triclinic CN5Ti6 (P-1), O incorporated on the N sublattice (site 1 of 3), 1 in every 10 substituted; DFT (r2SCAN); lattice constant a 3.008 Å; lattice constant b 5.207 Å; lattice constant c 7.956 Å; mean distance from the doped site to its 6 nearest neighbours 2.195 Å; change in volume per atom 0.285 %
rhombohedral C3Nb3Ta (R3m), vanadium incorporated on the Ta sublattice, 1 in every 4 substituted; DFT (PBE); lattice constant a 3.128 Å; lattice constant c 30.67 Å; mean distance from the doped site to its 3 nearest neighbours 2.028 Å; change in volume per atom -1.022 %
hexagonal AlHN2Sn (P-6m2); DFT (PBEsol); lattice constant a 3.214 Å; lattice constant c 6.156 Å
hexagonal MoSe4W (P-6m2), Sb incorporated on the Se sublattice (next to 3 W), doped with 6.25% antimony; rev-vdW-DF2; lattice constant a 3.306 Å; lattice constant c 13.18 Å; mean distance from the doped site to its 3 nearest neighbours 2.781 Å; change in volume per atom 1.119 %
rhombohedral CdS2Zn (R3m); DFT (PBEsol); lattice constant a 3.938 Å; lattice constant c 39.22 Å; density 4.577 g/cm³; mean distance to the nearest neighbour 2.390 Å; shortest distance between two atoms 2.315 Å
tetragonal CdTe2Zn (P-4m2), Bi incorporated on the Cd sublattice, doped with 12.5% bismuth; DFT (r2SCAN); lattice constant a 4.469 Å; lattice constant c 6.512 Å; mean distance from the doped site to its 4 nearest neighbours 3.057 Å; change in volume per atom 2.300 %
ZrC (R3m); DFT (PBE); lattice constant a 3.305 Å; lattice constant c 17.06 Å; density 6.375 g/cm³; mean distance to the nearest neighbour 2.354 Å; shortest distance between two atoms 2.322 Å [observed: ZrC (cubic, Fm-3m): density 6.73 g/cm³ (293 K)]
trigonal Al2NP (P3m1), (0001) biaxial strain ε∥ = -0.5%, ordered-cell indexing; DFT (PBEsol); lattice constant a 3.440 Å; lattice constant c 5.783 Å